Calculated properties

the gas-phase protolysis Ni(dmap)2 + N2H4 → Ni(NH2NH)(dmap) + Hdmap (Hdmap: 1-dimethylamino-2-propanol, dmap: 1-dimethylamino-2-propoxide) was studied in r2SCAN-D4//ωB97X-D3(BJ) (ωB97X-V for some structures) (remark: the same calculation in ωB97M-V missed its lab check on transition metals' reaction enthalpies), where its reaction enthalpy at 298 K equals 71.3 kJ/mol. Within PW6B95-D3(BJ)//ωB97X-D3(BJ), the gas-phase abstraction Ni(Me-amd)2 + H → Ni(CH3NC(CH2)NCH3)(Me-amd) + H2 (Me-amd: N,N'-dimethylacetamidinate) (remark: the same calculation in ωB97M-V missed its lab check on transition metals' reaction enthalpies) is found to have a reaction enthalpy at 298 K of -33.4 kJ/mol. Within r2SCAN-D4//ωB97X-D3(BJ), ZnCl₂(g) + (CH₃)₂NNH₂(g) → Zn(CH₃N(CH₃)NH)Cl(g) + HCl(g) is found to have a reaction enthalpy at 298 K of 96.6 kJ/mol. the gas-phase ligand-exchange reaction SiF₃CH₂CH₃ + Zn(C₂H₅)₂ → SiF₂(CH₂CH₃)₂ + Zn(C₂H₅)F was studied in PW6B95-D3(BJ)//ωB97X-D3(BJ) (remark: not checked against measurements), where its reaction enthalpy at 298 K equals 31.5 kJ/mol. Within PW6B95-D3(BJ)//ωB97X-D3(BJ), the bimolecular oxidative-addition reaction between Mo(CH₂CHCHCH₂)₂(g) and HCl(g) producing MoH(CH₂CHCHCH₂)₂Cl(g) (remark: the same calculation in ωB97M-V missed its lab check on transition metals' reaction enthalpies; a species has a lower, rearranged form) is found to have a reaction enthalpy at 298 K of -171.4 kJ/mol. the protolytic elimination of HF from Nb(OH)₃F₂ + H₂O to form Nb(OH)₄F in the gas phase was studied in PBE0-D3(BJ)//ωB97X-D3(BJ) (remark: the same calculation in ωB97M-V missed its lab check on transition metals' reaction enthalpies), where its reaction enthalpy at 298 K equals 36.1 kJ/mol. the gas-phase protolysis MoH(NH2)Cp2 + NH3 → Mo(NH2)2Cp2 + H2 was studied in r2SCAN-D4//ωB97X-D3(BJ) (remark: the same calculation in ωB97M-V missed its lab check on transition metals' reaction enthalpies), where its reaction enthalpy at 298 K equals 48.0 kJ/mol. Within r2SCAN-D4//ωB97X-D3(BJ), the gas-phase abstraction Cu(N,N'-diisopropylacetamidinate) + O → Cu(CH₃CH(CH₂)NC(CH₃)NCH(CH₃)CH₃) + OH (iPr-amd: N,N'-diisopropylacetamidinate) (remark: the same calculation in ωB97M-V missed its lab check on transition metals' reaction enthalpies) is found to have a reaction enthalpy at 298 K of -91.3 kJ/mol. Within PBE0-D3(BJ)//ωB97X-D3(BJ), the protolytic elimination of HCl from W(NH₂)Cl₄ + NH₃ to form W(NH₂)₂Cl₃ in the gas phase (remark: the same calculation in ωB97M-V missed its lab check on transition metals' reaction enthalpies; strong spin-orbit coupling is left out) is found to have a reaction enthalpy at 298 K of 17.1 kJ/mol. Within ωB97M-V//ωB97X-D3(BJ), the gas-phase oxidative addition Rh(C2H4)2(acac) + SiH2Cl2 → RhH(SiHCl2)(C2H4)2(acac) (acac: acetylacetonate) (remark: this method missed its lab check on transition metals' reaction enthalpies; a species has a lower, rearranged form) is found to have a reaction enthalpy at 298 K of -33.2 kJ/mol, a Gibbs energy of reaction at 100 °C and 1 bar of 29.0 kJ/mol, a Gibbs energy of reaction at 200 °C and 1 bar of 46.2 kJ/mol, a Gibbs energy of reaction at 300 °C and 1 bar of 63.3 kJ/mol and a Gibbs energy of reaction at 400 °C and 1 bar of 80.3 kJ/mol. Within r2SCAN-D4//ωB97X-D3(BJ), the gas-phase protolysis Pt(MeCp)(CH3)3 + CH3SH → Pt(CH3S)(MeCp)(CH3)2 + CH4 (remark: the same calculation in ωB97M-V missed its lab check on transition metals' reaction enthalpies) is found to have a reaction enthalpy at 298 K of -78.8 kJ/mol. Within ωB97M-V//ωB97X-D3(BJ), the gas-phase protolysis TaBr5 + CH3CH(CH3)OH → Ta(CH3CH(CH3)O)Br4 + HBr (remark: this method missed its lab check on transition metals' reaction enthalpies) is found to have a reaction enthalpy at 298 K of -54.4 kJ/mol, a Gibbs energy of reaction at 100 °C and 1 bar of -48.8 kJ/mol, a Gibbs energy of reaction at 200 °C and 1 bar of -46.6 kJ/mol, a Gibbs energy of reaction at 300 °C and 1 bar of -44.4 kJ/mol and a Gibbs energy of reaction at 400 °C and 1 bar of -42.1 kJ/mol. Within r2SCAN-D4//ωB97X-D3(BJ), the gas-phase ligand-exchange reaction WH₃F₃ + BH₃ → WH₄F₂ + BH₂F (remark: not checked against measurements) is found to have a reaction enthalpy at 298 K of -21.0 kJ/mol. Within ωB97M-V//ωB97X-D3(BJ), the gas-phase abstraction Cu(iPr-amd) + NH2 → Cu(CH3CH(CH3)NC(CH3)NC(CH3)CH3) + NH3 (iPr-amd: N,N'-diisopropylacetamidinate) (remark: this method missed its lab check on transition metals' reaction enthalpies) is found to have a reaction enthalpy at 298 K of -104.0 kJ/mol, a Gibbs energy of reaction at 100 °C and 1 bar of -104.5 kJ/mol, a Gibbs energy of reaction at 200 °C and 1 bar of -105.3 kJ/mol, a Gibbs energy of reaction at 300 °C and 1 bar of -106.1 kJ/mol and a Gibbs energy of reaction at 400 °C and 1 bar of -107.0 kJ/mol. Within ωB97M-V//ωB97X-D3(BJ), the protolytic elimination of HCl from ReCl₅ + N₂H₄ to form Re(NH₂NH)Cl₄ in the gas phase (remark: this method missed its lab check on transition metals' reaction enthalpies; strong spin-orbit coupling is left out) is found to have a reaction enthalpy at 298 K of -74.6 kJ/mol, a Gibbs energy of reaction at 100 °C and 1 bar of -72.8 kJ/mol, a Gibbs energy of reaction at 200 °C and 1 bar of -72.5 kJ/mol, a Gibbs energy of reaction at 300 °C and 1 bar of -72.4 kJ/mol and a Gibbs energy of reaction at 400 °C and 1 bar of -72.5 kJ/mol. Within CCSD(T)//ωB97X-D3(BJ), the gas-phase ligand-exchange reaction GeCl₃CH₃ + Al(CH₃)₃ → GeCl₂(CH₃)₂ + Al(CH₃)₂Cl (remark: not checked against measurements) is found to have a reaction enthalpy at 298 K of -107.4 kJ/mol.